First-principles data

When ordered Li2Mg0.75Cd0.25SiTe4 (P-4, #81) is calculated with DFT (r2SCAN), the bulk modulus B_0 is 28 GPa.
When CeHf7O16 (P1) is calculated with DFT (r2SCAN), the bulk modulus B_0 is 199 GPa.
When InCl2F (Immm, #71) is calculated with r²SCAN+rVV10, the bulk modulus B_0 is 30 GPa.
When ordered Cu3VSe0.5S3.5 (R3m, #160) is calculated with r²SCAN+rVV10, the bulk modulus B_0 is 49 GPa.